Simulation summary

Task: estimate the DFT-r2SCAN result for the (111) surface of Heusler LuNi2Sn (Fm-3m) (terminated by Ni over Sn).
Answer: work function Φ 4.51 eV

Task: estimate the r2SCAN with HSE06 band edges result for fluorine substituting for sulfur in Cu10Te4S13 (Cm) (Wyckoff site 4b, x = 0.37, y = 0.37, z = 0.52, growth conditions minimizing the defect formation energy) (remark: further charges may be stable).
Answer: E_form at the VBM (q = +1) 0.50 eV and E_form at the VBM (q = -1) 1.81 eV

Task: estimate the r2SCAN+rVV10 with HSE06 band edges result for an interstitial hydrogen atom in stannite Ag2CdSnS4 (Δμ at the growth limit of lowest defect ΔHf).
Answer: formation energy (EF = Eg/2) 1.03 eV

Q: What does r2SCAN with HSE06 band edges give for magnesium substituting for bismuth in Bi10O12(SeO4)3 (C2) (Wyckoff 4c, x = 0.24, y = 0.5, z = 0.82, at equilibrium with the competing phases the host would decompose into) (remark: further charges may be stable)?
A: The E_form at the VBM (q = +2) is -1.01 eV, the E_form at the VBM (q = +1) is 0.12 eV and the E_form at the VBM (q = -1) is 2.46 eV.